Computed values

## O8Sr3Ta2 (space group R-3m, rhombohedral)
EV93 results
electron effective mass: 0.47 mₑ

## Mg2Zn2SnPbO8 (space group C2/m)
HSE12 results
electron effective mass: 0.29 mₑ

## BaCaBiTaO6 (space group R3)
HSE06 hybrid DFT results
remark: doubtful
electron effective mass: 1.03 mₑ

## InGaS2 (space group R3m)
rVV10 results
electron effective mass: 0.13 mₑ

## AlCaCl4F2In (space group C2, monoclinic)
r²SCAN+rVV10 results
electron effective mass: 1.31 mₑ

## ordered Mg0.75Zn0.25Se (space group R-3m, rhombohedral)
r2SCAN meta-GGA results
electron effective mass: 0.28 mₑ

## ScBi2InO6 (space group R3)
r2SCAN meta-GGA results
electron effective mass: 0.70 mₑ

## In4Al4PAs7 (space group R3m)
DFT (PBEsol) results
electron effective mass: 0.05 mₑ